YAu2Al2 (space group P4/nmm) | DFT-r2SCAN (remark: metallic, and in good metals electrons carry most of the heat) | ratio of bulk modulus to shear modulus 2.81 | longitudinal sound velocity v$_L$ 4.26 km s⁻¹ | speed of sound (transverse waves) 2.09 km s⁻¹ | average sound velocity 2.35 km s⁻¹ | Debye temperature θ$_D$ 260 K | κ$_L$,min 0.65 W m⁻¹ K⁻¹
wurtzite ZnO (space group P6$_3$mc, hexagonal) | DFT-r2SCAN | ratio of bulk modulus to shear modulus 3.57 | longitudinal sound velocity v$_L$ 6.00 km s⁻¹ | speed of sound (transverse waves) 2.71 km s⁻¹ | average sound velocity 3.06 km s⁻¹ | Debye temperature θ$_D$ 400 K | κ$_L$,min 1.2 W m⁻¹ K⁻¹ [lab value: longitudinal speed of sound 6400 m/s (hexagonal, point group 6mm, single crystal, extensional mode), transverse speed of sound 2.86 km/s (298 K), Debye temperature 416 K (wurtzite, calorimetric, low-temperature limit)]
Ti2CoIr (space group Fm-3m) | DFT-r2SCAN (remark: metallic, and in good metals electrons carry most of the heat) | ratio of bulk modulus to shear modulus 2.33 | longitudinal sound velocity v$_L$ 5.60 km s⁻¹ | speed of sound (transverse waves) 2.93 km s⁻¹ | average sound velocity 3.28 km s⁻¹ | Debye temperature θ$_D$ 402 K | κ$_L$,min 1.1 W m⁻¹ K⁻¹
Li$_2$Ca$_2$Si$_2$O$_7$ (space group P6$_1$22, hexagonal) | DFT-r2SCAN | ratio of bulk modulus to shear modulus 1.73 | longitudinal sound velocity v$_L$ 7.49 km s⁻¹ | speed of sound (transverse waves) 4.28 km s⁻¹ | average sound velocity 4.76 km s⁻¹ | Debye temperature θ$_D$ 621 K | κ$_L$,min 1.7 W m⁻¹ K⁻¹
V$_3$Ni$_4$Si$_4$ (space group Immm, orthorhombic) | DFT-r2SCAN (remark: metallic, and in good metals electrons carry most of the heat) | ratio of bulk modulus to shear modulus 1.71 | longitudinal sound velocity v$_L$ 7.14 km s⁻¹ | speed of sound (transverse waves) 4.09 km s⁻¹ | average sound velocity 4.54 km s⁻¹ | Debye temperature θ$_D$ 584 K | κ$_L$,min 1.6 W m⁻¹ K⁻¹
CoPd4Pt5 (space group P4/mmm) | DFT-r2SCAN (remark: metallic, and in good metals electrons carry most of the heat) | ratio of bulk modulus to shear modulus 3.19 | longitudinal sound velocity v$_L$ 4.40 km s⁻¹ | speed of sound (transverse waves) 2.07 km s⁻¹ | average sound velocity 2.33 km s⁻¹ | Debye temperature θ$_D$ 283 K | κ$_L$,min 0.79 W m⁻¹ K⁻¹
Ba3Ta2MoO9 (space group P-3m1) | r²SCAN+U (remark: metallic, and in good metals electrons carry most of the heat) | ratio of bulk modulus to shear modulus 1.80 | longitudinal sound velocity v$_L$ 6.15 km s⁻¹ | speed of sound (transverse waves) 3.48 km s⁻¹ | average sound velocity 3.87 km s⁻¹ | Debye temperature θ$_D$ 479 K | κ$_L$,min 1.3 W m⁻¹ K⁻¹
La$_2$MgIn$_9$ (space group P4/mmm, tetragonal) | DFT-r2SCAN (remark: metallic, and in good metals electrons carry most of the heat) | ratio of bulk modulus to shear modulus 2.17 | longitudinal sound velocity v$_L$ 3.43 km s⁻¹ | speed of sound (transverse waves) 1.83 km s⁻¹ | average sound velocity 2.05 km s⁻¹ | Debye temperature θ$_D$ 205 K | κ$_L$,min 0.45 W m⁻¹ K⁻¹
Ni$_{12}$Ga$_3$As (space group P4/mmm, tetragonal) | DFT-r2SCAN (remark: metallic, and in good metals electrons carry most of the heat) | ratio of bulk modulus to shear modulus 2.09 | longitudinal sound velocity v$_L$ 6.00 km s⁻¹ | speed of sound (transverse waves) 3.24 km s⁻¹ | average sound velocity 3.62 km s⁻¹ | Debye temperature θ$_D$ 483 K | κ$_L$,min 1.4 W m⁻¹ K⁻¹
BaSrCr$_2$O$_8$ (space group R$\bar{3}$, rhombohedral) | DFT-r2SCAN | ratio of bulk modulus to shear modulus 2.56 | longitudinal sound velocity v$_L$ 4.19 km s⁻¹ | speed of sound (transverse waves) 2.12 km s⁻¹ | average sound velocity 2.38 km s⁻¹ | Debye temperature θ$_D$ 285 K | κ$_L$,min 0.76 W m⁻¹ K⁻¹
ZrVGe (space group I4/mmm, tetragonal) | DFT-r2SCAN (remark: metallic, and in good metals electrons carry most of the heat) | ratio of bulk modulus to shear modulus 1.55 | longitudinal sound velocity v$_L$ 5.96 km s⁻¹ | speed of sound (transverse waves) 3.51 km s⁻¹ | average sound velocity 3.89 km s⁻¹ | Debye temperature θ$_D$ 449 K | κ$_L$,min 1.1 W m⁻¹ K⁻¹
LuCu$_4$Al$_8$ (space group I4/mmm, tetragonal) | DFT-r2SCAN (remark: metallic, and in good metals electrons carry most of the heat) | ratio of bulk modulus to shear modulus 1.59 | longitudinal sound velocity v$_L$ 6.17 km s⁻¹ | speed of sound (transverse waves) 3.61 km s⁻¹ | average sound velocity 4.00 km s⁻¹ | Debye temperature θ$_D$ 485 K | κ$_L$,min 1.2 W m⁻¹ K⁻¹
Ag$_5$Zn$_2$Ga$_5$ (space group C2/m, monoclinic) | DFT-r2SCAN (remark: metallic, and in good metals electrons carry most of the heat) | ratio of bulk modulus to shear modulus 3.69 | longitudinal sound velocity v$_L$ 3.54 km s⁻¹ | speed of sound (transverse waves) 1.58 km s⁻¹ | average sound velocity 1.78 km s⁻¹ | Debye temperature θ$_D$ 204 K | κ$_L$,min 0.55 W m⁻¹ K⁻¹
Eu$_3$Ga$_5$ (space group Cmcm, orthorhombic) | DFT-r2SCAN (remark: metallic, and in good metals electrons carry most of the heat) | ratio of bulk modulus to shear modulus 1.39 | longitudinal sound velocity v$_L$ 3.73 km s⁻¹ | speed of sound (transverse waves) 2.26 km s⁻¹ | average sound velocity 2.50 km s⁻¹ | Debye temperature θ$_D$ 261 K | κ$_L$,min 0.56 W m⁻¹ K⁻¹
Sm$_2$CuAs$_3$O (space group Pnma, orthorhombic) | DFT-r2SCAN (remark: metallic, and in good metals electrons carry most of the heat) | ratio of bulk modulus to shear modulus 1.98 | longitudinal sound velocity v$_L$ 4.56 km s⁻¹ | speed of sound (transverse waves) 2.51 km s⁻¹ | average sound velocity 2.79 km s⁻¹ | Debye temperature θ$_D$ 309 K | κ$_L$,min 0.73 W m⁻¹ K⁻¹
Cu$_2$MnZrS$_4$ (space group I$\bar{4}$2m, tetragonal) | DFT-r2SCAN | ratio of bulk modulus to shear modulus 4.38 | longitudinal sound velocity v$_L$ 4.84 km s⁻¹ | speed of sound (transverse waves) 2.02 km s⁻¹ | average sound velocity 2.29 km s⁻¹ | Debye temperature θ$_D$ 250 K | κ$_L$,min 0.66 W m⁻¹ K⁻¹